DFT results

According to r2SCAN meta-GGA, MgCr2Te4 (Fd-3m, no. 227) has a volume of 28.1 Å³/atom.